crystal & case & method & remark & result \\
\hline
isolated H⁰–As⁰ atom pair & lowest electronic state found, relative to the separated-atom limit & scalar-relativistic LDA & not checked against measurements & pair potential V(r) at r = 1.2 Å -1.773 eV; pair potential V(r) at r = 1.3 Å -2.719 eV \\
isolated Ti⁰–Sn⁰ atom pair & lowest electronic state found, relative to the separated-atom limit & scalar-relativistic ωB97M-V & not checked against measurements & pair potential V(r) at r = 0.6 Å 1038.8 eV; pair potential V(r) at r = 0.7 Å 599.1 eV; pair potential V(r) at r = 0.8 Å 368.5 eV; pair potential V(r) at r = 0.9 Å 238.4 eV; pair potential V(r) at r = 1 Å 159.5 eV; pair potential V(r) at r = 1.1 Å 107.8 eV \\
isolated Al⁰–Hf⁰ atom pair & lowest electronic state found, relative to the separated-atom limit & scalar-relativistic CCSD(T) & not checked against measurements & pair potential V(r) at r = 0.7 Å 426.8 eV; pair potential V(r) at r = 0.8 Å 267.0 eV \\
an isolated pair of neutral Mg and Sn atoms & lowest electronic state found, relative to the separate atoms & scalar-relativistic MP2 & not checked against measurements & pair potential V(r) at r = 1.2 Å 45.00 eV; pair potential V(r) at r = 1.3 Å 30.85 eV; pair potential V(r) at r = 1.4 Å 21.56 eV; pair potential V(r) at r = 1.5 Å 15.23 eV; pair potential V(r) at r = 1.6 Å 10.78 eV; pair potential V(r) at r = 1.8 Å 5.163 eV \\
isolated Mn⁰–Zn⁰ atom pair & lowest electronic state found, relative to the separated-atom limit & scalar-relativistic MP2 & not checked against measurements & pair potential V(r) at r = 0.25 Å 8035.1 eV; pair potential V(r) at r = 0.3 Å 5203.5 eV; pair potential V(r) at r = 0.35 Å 3562.5 eV; pair potential V(r) at r = 0.4 Å 2498.7 eV; pair potential V(r) at r = 0.45 Å 1717.4 eV; pair potential V(r) at r = 0.5 Å 1204.8 eV \\
isolated Ge⁰–Rb⁰ atom pair & lowest electronic state found, relative to the separated-atom limit & scalar-relativistic PBE0 & not checked against measurements & pair potential V(r) at r = 2.2 Å 1.503 eV; pair potential V(r) at r = 2.4 Å 0.020 eV; pair potential V(r) at r = 2.6 Å -0.844 eV \\
isolated Re⁰–Hg⁰ atom pair & lowest electronic state found, relative to the separated-atom limit & scalar-relativistic PBE0 & not checked against measurements & pair potential V(r) at r = 1 Å 333.6 eV; pair potential V(r) at r = 1.1 Å 210.4 eV \\
isolated Sn⁰–Bi⁰ atom pair & lowest electronic state found, relative to the separated-atom limit & scalar-relativistic MP2 & not checked against measurements & pair potential V(r) at r = 0.9 Å 580.3 eV; pair potential V(r) at r = 1 Å 367.7 eV; pair potential V(r) at r = 1.1 Å 234.3 eV \\